Calculated properties

Task: estimate the r²SCAN result for L12 Ir3Zr.
Answer: room-temperature resistivity 9.3 uOhm cm

Task: estimate the r²SCAN result for rock-salt CaS (space group Fm-3m) (at 1 GPa).
Answer: average electron effective mass 0.43 m0